Simulation summary

1. ordered Hf0.25Zr0.75O2 in No. 115, -2.4% uniaxial strain along [001], other dimensions held: PBE energy relative to the unstrained cell 6.166 meV/atom, uniaxial stress, positive in tension -7.321 GPa
2. Rb4KNaAu2O2 in No. 123, -4.5% biaxial strain in the (001) plane, other dimensions held: CHGNet 0.3.0 (machine-learned potential) energy relative to the unstrained cell 21.62 meV/atom, mean in-plane stress, positive in tension -2.351 GPa